gas-phase ligand exchange Si(CH3)3(N(CH3)2) + Al(CH3)3 → Si(CH3)4 + Al(N(CH3)2)(CH3)2; r2SCAN-D4//ωB97X-D3(BJ) (remark: not checked against measurements); activation enthalpy at 298 K relative to the separated reactants on the singlet surface 54.7 kJ/mol
gas-phase reaction GeCl3(NMe2) → GeHCl3 + MeN=CH2; CCSD(T)//PBE0-D3(BJ) (remark: not checked against measurements); one-step enthalpic barrier at 298 K 313.3 kJ/mol
gas-phase ligand exchange Ru(C2H5)Cp(CO)2 + SiH2Cl2 → RuHCp(CO)2 + SiHCl2CH2CH3; PBE0-D3(BJ)//ωB97X-D3(BJ) (remark: not checked against measurements; part of the path wasn't followed, so the barrier may be higher); activation enthalpy at 298 K relative to the separated reactants on the singlet surface 160.2 kJ/mol
gas-phase reaction SiH3(NSi2H6) + NH3 → SiH2(NH2)(NSi2H6) + H2, NSi2H6: disilylamido; r2SCAN-D4//PBE0-D3(BJ) (remark: not checked against measurements; the barrier from the reactants' complex may be much higher); single-step enthalpy barrier at 298 K from separated reactants 124.9 kJ/mol
gas-phase abstraction pathway from IrCl₃ + H to IrCl₂ + HCl; PBE0-D3(BJ)//ωB97X-D3(BJ) (remark: the same calculation in ωB97M-V missed its lab check on activation energies; strong spin-orbit coupling is left out); enthalpy of activation at 298 K relative to the separated reactants on the quartet path -161.8 kJ/mol
vapor-phase conversion of SiF$_{4}$ and SiH$_{3}$ into SiF$_{3}$ and SiH$_{3}$F by an abstraction mechanism; PBE0-D3(BJ)//ωB97X-D3(BJ) (remark: the same calculation in ωB97M-V missed its lab check on activation energies); enthalpic barrier at 298 K from infinitely separated reactants along the doublet reaction path 105.7 kJ/mol
vapor-phase conversion of RhCl₃ and Si₂H₆ into RhHCl₂ and SiH₃SiH₂Cl by exchange of ligands; ωB97M-V//ωB97X-D3(BJ) (remark: not checked against measurements; a ground state's spin is unsure); ΔH‡ (298 K, triplet path, vs. separated reactants) -55.2 kJ/mol
gas-phase reaction Ta(OEt)5 + NH3 → Ta(NH2)(OEt)4 + EtOH; ωB97M-V//PBE0-D3(BJ) (remark: not checked against measurements; the saddle lies below the separated products; the barrier from the reactants' complex may be much higher); single-step enthalpy barrier at 298 K from separated reactants 12.3 kJ/mol; one-step Gibbs free energy barrier at 298 K and 1 bar relative to the separated reactants 60 kJ/mol; one-step Gibbs free energy barrier at 500 K and 1 bar relative to the separated reactants 93 kJ/mol; one-step Gibbs free energy barrier at 700 K and 1 bar relative to the separated reactants 125 kJ/mol
the gas-phase reaction Ti(NiPr2)(OMe)3 → Ti(NHiPr)(OMe)3 + propene; CCSD(T)//PBE0-D3(BJ) (remark: not checked against measurements); one-step enthalpic barrier at 298 K 281.0 kJ/mol
gas-phase reaction SiH3CH3 → CH4 + SiH2; ωB97M-V//PBE0-D3(BJ) in PySCF (remark: this method missed its lab check on main-group barriers); enthalpy barrier at 298 K for one step 301.4 kJ/mol
gas-phase reaction InMe2(NEtMe) → InMe2(NHMe) + C2H4; ωB97M-V//PBE0-D3(BJ) (remark: not checked against measurements); one-step enthalpic barrier at 298 K 262.7 kJ/mol; Gibbs free energy of activation at 298 K and 1 bar (one step) 263 kJ/mol; Gibbs free energy of activation at 500 K and 1 bar (one step) 263 kJ/mol; Gibbs free energy of activation at 700 K and 1 bar (one step) 263 kJ/mol
gas-phase reaction Mo(OMe)5 → MoH(OMe)4 + HCHO; ωB97M(2)//PBE0-D3(BJ) (remark: not checked against measurements; the saddle lies below the separated products); one-step enthalpic barrier at 298 K 188.6 kJ/mol
gas-phase reaction HfBr4 + H2O → HfBr3(OH) + HBr; r2SCAN-D4//PBE0-D3(BJ) (remark: not checked against measurements; the barrier from the reactants' complex may be much higher); single-step enthalpy barrier at 298 K from separated reactants 10.3 kJ/mol
gas-phase reaction VCl4 + NH3 → VCl3(NH2) + HCl; PBE0-D3(BJ) (remark: not checked against measurements; the barrier from the reactants' complex may be much higher); single-step enthalpy barrier at 298 K from separated reactants 57.6 kJ/mol; ΔS‡ (298 K, 1 bar), one step, relative to separated reactants -137 J/(mol K)
gas-phase reaction B(OEt)3 + H2S → B(OEt)2(SH) + EtOH; PBE0-D3(BJ) (remark: not checked against measurements; the barrier from the reactants' complex may be much higher); single-step enthalpy barrier at 298 K from separated reactants 101.2 kJ/mol; ΔS‡ (298 K, 1 bar), one step, relative to separated reactants -148 J/(mol K)
gas-phase abstraction Ru(C2H5)Cp(CO)2 + NH2 → Ru(C2H4)Cp(CO)2 + NH3; PW6B95-D3(BJ)//ωB97X-D3(BJ) (remark: the same calculation in ωB97M-V missed its lab check on activation energies); enthalpic barrier at 298 K from infinitely separated reactants along the doublet reaction path 12.1 kJ/mol
gas-phase reaction PEt3 → PHEt2 + C2H4; ωB97M(2)//PBE0-D3(BJ) (remark: not checked against measurements); one-step enthalpic barrier at 298 K 310.1 kJ/mol
SiH$_{3}$N(CH$_{3}$)$_{2}$ + SiH$_{2}$Cl$_{2}$ → SiH$_{3}$Cl + SiH$_{2}$ClN(CH$_{3}$)$_{2}$ (gas-phase ligand exchange); PW6B95-D3(BJ)//ωB97X-D3(BJ) (remark: not checked against measurements); activation enthalpy at 298 K relative to the separated reactants on the singlet surface 32.8 kJ/mol
AlH(CH$_{3}$)$_{2}$ + SiH$_{2}$Cl$_{2}$ → Al(SiHCl$_{2}$)(CH$_{3}$)$_{2}$ + H$_{2}$ (silylation, gas phase); r2SCAN-D4//ωB97X-D3(BJ) (remark: not checked against measurements); activation enthalpy at 298 K relative to the separated reactants on the singlet surface 72.6 kJ/mol
homogeneous gas-phase Ta((CH$_{3}$)$_{3}$CN)(N(CH$_{3}$)$_{2}$)3 + CH$_{3}$OH reaction producing Ta((CH$_{3}$)$_{3}$CNH)(N(CH$_{3}$)$_{2}$)3(CH$_{3}$O); ωB97M-V//ωB97X-D3(BJ) (remark: not checked against measurements); activation enthalpy at 298 K relative to the separated reactants on the singlet surface 0.4 kJ/mol
gas-phase reaction WO2I2 + SiH4 → WO2HI + SiH3I; PBE0-D3(BJ) (remark: not checked against measurements); single-step enthalpy barrier at 298 K from separated reactants 99.1 kJ/mol; ΔS‡ (298 K, 1 bar), one step, relative to separated reactants -138 J/(mol K)
vapor-phase oxidative addition (OA) step Ru(CH$_{2}$CHCHCH$_{2}$)(CO)$_{2}$ + NH$_{3}$ → RuH(CH$_{2}$CHCHCH$_{2}$)(NH$_{2}$)(CO)$_{2}$; CCSD(T)//ωB97X-D3(BJ) (remark: the same calculation in ωB97M-V missed its lab check on activation energies; part of the path wasn't followed, so the barrier may be higher; its basis overbinds saddles with such heavy atoms, so the barrier is probably too low); activation enthalpy at 298 K relative to the separated reactants on the singlet surface 81.8 kJ/mol
gas-phase reaction ZnI2 + H2S → ZnI(SH) + HI; ωB97M(2)//PBE0-D3(BJ) (remark: not checked against measurements; the barrier from the reactants' complex may be much higher); single-step enthalpy barrier at 298 K from separated reactants 61.3 kJ/mol
gas-phase reaction Ru(EtCp)Et(CO)2 + NH3 → RuEt(NH2)(CO)2 + EtCpH; CCSD(T)//PBE0-D3(BJ) (remark: not checked against measurements; the saddle lies below the separated products; the barrier from the reactants' complex may be much higher); single-step enthalpy barrier at 298 K from separated reactants 159.4 kJ/mol